Computed values

We ran DD-PBE0 on HSE06 geometries on a Fe_Ga-P_N pair in hexagonal GaN (charge -1, spin 2, about Cs symmetry, nucleus: Ga with 4 N at 1.95 Å, 4.74 Å from the atom with the most spin) and found that its quadrupole coupling eQVzz/h of ⁶⁹Ga is 1.05 MHz and its net spin on the atom (in its Voronoi cell) is 0.007 electrons.